We ran GW (G0W0 from HSE06) on Ga$_2$AlP$_2$Sb (Cm) ((100) biaxial strain, ε = -1%) and found that its calculated lowest direct band-gap energy E$_{dir}$ is 1.611 eV.